Calculated properties

We ran PBEsol on a substitutional Sb impurity at the Te site (site 1 of 2) in Pb5SSe2Te2 (space group Fmm2) (1-in-6 replacement) and found that its calculated gap between the highest occupied and lowest unoccupied levels is 0.000 eV. We ran HSE06 on Sb substituting for Sn in PbSnS2 (space group R-3m) (1 in 7) and found that its calculated gap between the highest occupied and lowest unoccupied levels is 0.000 eV and its calculated maximum gap around the Fermi energy is 0.221 eV. In the lab, undoped PbSnS2 (Pnma) shows an optical gap of 1.05 eV. When the neutral P vacancy (site 6 of 6) in In7P6Sb (space group P1) (periodic cell with 28 atoms) is calculated with HLE17, the calculated gap between the highest occupied and lowest unoccupied levels is 0.000 eV. When a neutral N vacancy (site 2 of 3) in In2NAs (space group P1) (24-atom cell) is calculated with SOGGA11, the calculated gap between the highest occupied and lowest unoccupied levels is 0.000 eV.